HfMo2 [P63/mmc], crystal structure from r2SCAN by r2SCAN with spin–orbit coupling -> ρ₀λ product along a (constant mean free path approximation) 14.3 ×10⁻¹⁶ Ω m², ρλ along the c axis at constant λ 17.6 ×10⁻¹⁶ Ω m², resistivity-mean free path product ρλ in the constant-λ approximation (from the orientationally averaged conductivity) 15.2 ×10⁻¹⁶ Ω m²